Calculated properties

1. mono-F-terminated Si(100)-(2×1) (one F bonded to each dimer atom), etch step F2(g) → F (on a further Si) + F (on its neighbour Si and the site's own Si), with the surface's Si-Si (the named bond) parted (the first reaction of F2 near the Si-Si back bond of (*Si)2(*SiF)SiF), lateral cell area of 1.18 nm²: rev-vdW-DF2//r²SCAN+rVV10 (remark: not checked against measurements) reactant adsorption energy before reaction (negative means binding) -0.17 eV, reaction energy referenced to the separated reactants -5.63 eV
2. interstitial O in amorphous In-Ga-Zn-O with an In:Ga:Zn atomic ratio of 1:4:1, at a site where it rests at charge 0 as a peroxide ion, with O bonded to Ga at 1.92 Å, Ga at 1.95 Å, and O bonded to Zn at 2.07 Å, In at 2.25 Å, Fermi level at the conduction band minimum, against ½O2: DD-PBE0 (remark: a learned potential made the glass; not checked against measurements, and a related check on crystals missed; a single hole may be bound too weakly; one site in one model) formation energy of the defect in the -1 charge state -1.05 eV
3. gas-phase reaction SiF4 + NH3 → SiF3(NH2) + HF: transition-state theory on ωB97M-V//PBE0-D3(BJ) (remark: not checked against measurements; the barrier from the reactants' complex may be much higher) base-10 logarithm of the per-molecule reaction rate in s⁻¹ at 200 °C and p(co-reactant) = 100 Pa -8.3, base-10 logarithm of the per-molecule reaction rate in s⁻¹ at 300 °C and p(co-reactant) = 100 Pa -6.3, base-10 logarithm of the per-molecule reaction rate in s⁻¹ at 400 °C and p(co-reactant) = 100 Pa -4.9
4. gaseous Rh(PF3)2⁺, singlet, cation of: bis(trifluorophosphine)rhodium: ωB97X-D3(BJ) vibrational zero-point energy 0.622 eV
5. monoclinic hafnia (space group P2_1/c), N-N pair (N_i–N_i), charge -1, spin 1/2, about Ci symmetry, nucleus: Hf with 7 O at 2.09 to 2.35 Å and 2 N at 2.12 to 2.82 Å, 2.12 Å from the atom with the most spin, mean of 2 alike: r²SCAN on HSE06 geometries site spin magnetisation (Voronoi-cell integration) 0.072 electrons
6. beta-Ga2O3 (space group C2/m), N on O's site next to a vacancy of O, charge 0, spin 1/2, on the O site with 3 Ga at a mean 1.91 Å and the O site with 4 Ga at a mean 2.01 Å, about Cs symmetry, nucleus: O with 3 Ga at 1.84 to 1.95 Å, 3.25 Å from the atom with the most spin, mean of 2 alike: r²SCAN on HSE06 geometries (remark: this charge is never the stable one; in a test radical the isotropic part was over 25% off the all-electron value) isotropic hyperfine parameter a for ¹⁷O -15.0 MHz, ¹⁷O dipolar hyperfine coupling T (A∥ = a_iso + 2T) -2.18 MHz
7. one Cl atom replacing one O atom in amorphous In-Ga-Zn oxide (In:Ga:Zn atomic ratio 1:1:4), O site originally coordinated by two Zn (1.91, 1.92 Å) and one In (2.08 Å), Fermi level at the CBM, referenced to ½Cl2 and ½O2: HISS (remark: a learned potential made the glass; not checked against measurements; one site in one model) formation energy of the defect in the +1 charge state 1.18 eV
8. amorphous Al2O3 capacitor with Mo(110) electrodes and 6.2 excess O atoms per nm², O atom (bonded to 1 Nb at 2.04 Å and 3 Mo at 2.09 to 2.16 Å; bonded to the added Nb; 1.3 Å outside the electrode's outer plane) at Nb on Al's site (2.1 Å into the amorphous Al2O3 from the electrode's outer plane) in a stack: r²SCAN ΔSCF (remark: atoms' shifts narrowly missed their lab check; one small model of the interface; the stack has a lower, rebuilt form) ΔE_B(O 1s) relative to the same atom in the defect-free system 0.21 eV
9. potassium–tungsten neutral-atom pair in isolation, for the lowest-energy unrestricted determinant found: scalar-relativistic r²SCAN number of excess majority-spin electrons at a distance of 1.3 Å 3, number of excess majority-spin electrons at a distance of 1.4 Å 3, number of excess majority-spin electrons at a distance of 1.5 Å 3, number of excess majority-spin electrons at a distance of 1.6 Å 3, number of excess majority-spin electrons at a distance of 1.8 Å 5, number of excess majority-spin electrons at a distance of 2 Å 5
10. amorphous In-Ga-Zn oxide (In:Ga:Zn = 3:1:2), Zn atom (bonded to 4 O; 3.31 Å from the defect) at an O vacancy holding one H (charge -1; as H on metal; the missing O was bonded to 3 In; nearest metals In at 1.5 Å, In at 2.2 Å, Ga at 2.5 Å, In at 2.7 Å and In at 3.5 Å): HSE06 on r²SCAN geometries (remark: such values missed their lab check; a learned potential made the glass; it may ionize in a larger cell; metals trap two of the electrons, and in HSE06 such forms are almost never as stable as charge +1; includes a lasting rearrangement of the glass) ⁶⁷Zn quadrupole coupling constant (C_Q) -29.3 MHz
11. gas-phase DEA reaction WOCl4(AsH3) + e⁻ → WOCl3(AsH3) + Cl⁻: ωB97M-V//ωB97X-D3(BJ) (remark: not checked against measurements) 0 K thermochemical limit for the reaction -1.18 eV
12. pair of neutral He atoms in vacuum, lowest-lying state found, rV(r)/(Z_1Z_2) in atomic units: scalar-relativistic r²SCAN (remark: this method missed its lab check on noble gases' repulsion below 80 eV) interatomic screening function at 2 Å separation 0.00258, interatomic screening function at 2.2 Å separation 0.00137